First-principles data

Crystal & System & Method & Remark & log10(R_Ru(0001)/R_SiOCH) for uptake at 250 °C & log10(R_Ru(0001)/R_SiOCH) for uptake at 350 °C \\
\hline
clean Ru(0001) vs. methylated amorphous SiO$_{2}$ as a proxy for SiOCH, with Si-CH$_{3}$ and OH densities of 2.8 and 1.4 nm⁻² & initial uptake of bis(ethylcyclopentadienyl)ruthenium after the inhibitor 1,2,4-triazole (100 Pa; a full layer wherever it stays), at 10 Pa precursor & transition-state theory on rev-vdW-DF2//r²SCAN+rVV10 (no better than guessing on published processes) & this method missed its lab check on sticking probabilities; first steps on ideal surfaces, not a film's selectivity; one patch of a glass that a learned potential made; the slab may have a lower form; this approach missed its lab check on selectivity; uptake on Ru(0001) is rough; uptake on SiOCH may be too high & 10.8 & 8.4 \\